{"compound": "Cs4Au2PBi", "space_group": "#38", "system": "at the lattice parameters of Cs4Ag2PBi", "method": "DFT (r2SCAN)", "strong optical absorption onset E_onset at 10 μm⁻¹ [eV]": 1.816, "optical reflectance for 589 nm light [%]": 31.50, "n(589 nm)": 3.416, "extinction coefficient k at 589 nm": 0.668, "n(193 nm)": 1.184, "extinction coefficient k at 193 nm": 1.057}
{"compound": "ordered Si0.375Ge0.625O2", "space_group": "#1", "system": "under 6 GPa pressure", "method": "PBEsol+D3", "directionally averaged hole effective mass (harmonic mean) [m0]": 3.572}
{"compound": "niobium manganese chromium boride Nb4MnCrB4", "space_group": "#83", "method": "DFT (PBEsol)", "E_f [eV atom⁻¹]": -0.69}
{"compound": "VTaGe", "space_group": "I4/mmm", "system": "on the lattice of HfTaGe", "method": "DFT (PBEsol)", "total magnetic moment per atom [μ_B/atom]": 0.19}
{"compound": "Pb4Ge7C5", "space_group": "#6", "method": "PET-OMat-S (machine-learned potential)", "E_f [eV atom⁻¹]": 0.61}
{"compound": "AuAlBrI3", "space_group": "P1", "method": "rVV10", "volume [Å³ per atom]": 36.8}
{"compound": "3R-TaSe2", "space_group": "R3m", "system": "at 6 GPa", "method": "r2SCAN+D3(BJ)", "relative volume variation [%]": -9.549}
{"compound": "MgLa2SiO6", "space_group": "R-3", "method": "DFT (PBEsol)", "remark": "without LO-TO splitting", "highest-frequency Γ mode without LO–TO splitting [cm^-1]": 759}
{"compound": "SnReS3Se", "space_group": "#12", "method": "SG4", "calculated electronic band gap [eV]": 0.00}
{"compound": "potassium tin arsenide KSnAs", "space_group": "#186", "system": "+2% (10-10) biaxial strain, out-of-plane dimension fixed", "method": "PET-MAD-S 1.6 (machine-learned potential)", "elastic strain energy [meV/atom]": 4.990, "average of the two in-plane principal stresses (tension taken as positive) [GPa]": 1.192}
{"compound": "nickel zirconium nitride NiZr4N5", "space_group": "#87", "method": "DFT-LDA", "calculated electronic band gap [eV]": 0.00}
{"compound": "InAl7As7P", "space_group": "#8", "system": "ε_biax = +3% in the (100) plane", "method": "GFN1-xTB (tight binding)", "volume [Å³ per atom]": 22.9}
{"compound": "Mn2Cl2BrI", "space_group": "#160", "system": "+1% strain along the [0001] axis, no transverse cell relaxation", "method": "r2SCAN+rVV10", "average electron effective mass [m0]": 1.67}
{"compound": "Si2SbTe2Se", "space_group": "Pm", "method": "r2SCAN+rVV10", "E_f [eV atom⁻¹]": 0.05}
{"compound": "Cr2Mo5", "space_group": "C2/m", "method": "r2SCAN+rVV10", "E_f [eV atom⁻¹]": 0.14}
{"compound": "RuGa2", "space_group": "Fddd", "system": "+1% biaxial strain in the (001) plane, other dimensions held", "method": "DFT (r2SCAN)", "elastic strain energy [meV/atom]": 2.953, "average of the two in-plane principal stresses (tension taken as positive) [GPa]": 3.621}
{"compound": "SC16 GaAs", "space_group": "Pa-3", "system": "-1.5% uniaxial strain along [111]", "method": "hybrid DFT (HSE06)", "calculated electronic band gap [eV]": 0.00, "experiment": "unstrained GaAs (F-43m): band gap 1.42 eV (300 K, bulk)"}
{"compound": "K2YAsO4", "space_group": "#10", "method": "MACE-MPA-0 (machine-learned potential)", "volume [Å³ per atom]": 15.6}
{"compound": "VCo4Ga3", "space_group": "I4/mmm", "method": "PET-OMat-S (machine-learned potential)", "K0 [GPa]": 172}
{"compound": "magnesium cadmium zinc telluride MgCd2ZnTe4", "space_group": "#160", "system": "-2.25% (0001) biaxial strain, out-of-plane dimension fixed", "method": "vdW-DF-cx", "calculated Eg (direct) [eV]": 1.038}
{"compound": "intermetallic NiCo6Pt", "space_group": "#187", "method": "DFT (PBEsol)", "Hill shear modulus [GPa]": 120.9, "polycrystalline Young's modulus (Hill) [GPa]": 311.6, "C11 [GPa]": 418.2, "C12 [GPa]": 178.2, "C13 [GPa]": 141.4, "C33 [GPa]": 458.1}
{"compound": "rubidium lead bromide Rb2PbBr4", "space_group": "#12", "system": "at the lattice parameters of Rb2PbI4", "method": "DFT (r2SCAN)", "calculated Eg (direct) [eV]": 3.081}
{"compound": "C2H6Zn", "space_group": "P21/c", "system": "on the lattice of C2H6Hg", "method": "HSE06+D3(BJ)", "average electron effective mass [m0]": 0.63}
{"compound": "ordered Tl2Se2.5Te0.5", "space_group": "#87", "method": "rMS-RPBEl", "density of states N(E) averaged over approximately EF ± 0.2 eV [states/eV per atom]": 0.492}